{"formula": "free-standing (100) slab of polar orthorhombic (Pca21) HfO2 with 2 cation layers", "case": "polar c axis, 2 O replaced with F (2 F per O) on each face of a 25 Å² surface cell", "xc": "r2SCAN+rVV10", "remark": "not checked against measurements", "effective coordination number (ECN) in cation layer 1 from the surface, top and bottom averaged": 6.6}
{"formula": "free-standing (111) slab of polar orthorhombic (Pca21) Hf0.5Zr0.5O2 with 8 cation layers", "case": "polar axis along c, alternating Hf and Zr planes, 4 H2O adsorbed on each surface and 1 H⁺ transferred from the positive to the negative surface per 45 Å² cell", "xc": "r2SCAN+rVV10", "remark": "not checked against measurements", "effective coordination number (ECoN) of cation layer 1 from the positive polar face": 6.9, "effective coordination number (ECoN) of cation layer 2 from the positive polar face": 6.8, "effective coordination number (ECoN) of cation layer 3 from the positive polar face": 6.8, "effective coordination number (ECoN) of cation layer 4 from the positive polar face": 6.8, "effective coordination number (ECoN) of cation layer 5 from the positive polar face": 6.8, "effective coordination number (ECoN) of cation layer 6 from the positive polar face": 6.8}